Computed values

## spinel Y2CdS4, P = 1.5 GPa
DFT-LDA results
me*: 0.21 m_0

## CdZn5S5Se (P3m1)
DFT (PBE) results
me*: 0.15 m_0

## Li2PdH4 (I4/mmm)
DFT (r2SCAN) results
me*: 0.35 m_0

## ScB5N6 (P-62m)
PBE+D3(BJ) results
me*: 0.65 m_0